Task: estimate the CCSD(T)//ωB97X-D3(BJ) result for gaseous CoOF2 (name: difluorooxocobalt) (remark: not checked against measurements).
Answer: vertical ionization energy 12.47 eV, vertical electron affinity 3.28 eV, adiabatic electron affinity 4.16 eV and anion vertical detachment energy 4.88 eV

Task: estimate the r²SCAN-D4//ωB97X-D3(BJ) result for the gas-phase dissociative ionization e⁻ + AsH2(vinyl) → AsH2⁺ + C2H3 + 2 e⁻ (remark: not checked against measurements).
Answer: thermochemical threshold energy at 0 K 12.48 eV

Q: What does r²SCAN+rVV10 give for wurtzite-type Al0.67Sc0.33N with zinc substituted on 4.17% and titanium on 4.17% of the cation sites (no applied stress, one quasirandom Al28Sc16Ti2Zn2N48 supercell, lowest-energy route found for polarity inversion of 48 f.u., path unconstrained)?
A: The volume per cation site (at the transition state) is 22.06 Å³, the c/a ratio (at the transition state) is 1.250 and the computed band gap (at the transition state) is 1.43 eV.

Task: estimate the scalar-relativistic r²SCAN result for an isolated pair of neutral Ag and Tl atoms (lowest electronic state found, spin-unrestricted).
Answer: net number of unpaired spins (1.5 Å apart) 2, net number of unpaired spins (1.6 Å apart) 2, net number of unpaired spins (1.8 Å apart) 0.00, net number of unpaired spins (2 Å apart) 0.00, net number of unpaired spins (2.2 Å apart) 0.00 and net number of unpaired spins (2.4 Å apart) 0.00

Q: What does scalar-relativistic r²SCAN give for an isolated neutral Kr–Mo atom pair (lowest-energy electronic solution found, vs. two non-interacting atoms) (remark: not checked against measurements)?
A: The interaction energy (3.5 Å apart) is 0.010 eV.

Q: What does optB88-vdW//rev-vdW-DF2 give for CH3NHCH2* ⟶ CH3NHCH* + H* at the Ni-terminated (100) facet of δ-phase Ni2Si (lattice constants b < a < c) (remark: not checked against measurements)?
A: The reaction energy (each species adsorbed separately) is 0.40 eV.

Task: estimate the r²SCAN+rVV10 result for ZrO2 in the tetragonal P42/nmc structure with Y replacing 12.5% of the cations, charge-balanced by vacancies on 3.12% of the O sites (polar-phase (111) in-plane lattice, ε_∥ = -2%, this phase in its lowest-energy epitaxial orientation, single quasirandom Zr28Y4O62 supercell) (remark: not checked against measurements).
Answer: shortest edge of the pseudocubic cell 5.120 Å, middle edge of the pseudocubic cell 5.121 Å and longest edge of the pseudocubic cell 5.132 Å

Task: estimate the DD-RSH-CAM + a hydrogenic model with r²SCAN's band mass result for Bi on Si's site in 3C-SiC [F-43m] (remark: spin-orbit coupling matters here, and is left out; this method missed its lab check).
Answer: transition level above valence band (+1/0) 2.40 eV and transition level below conduction band (+1/0) 0.04 eV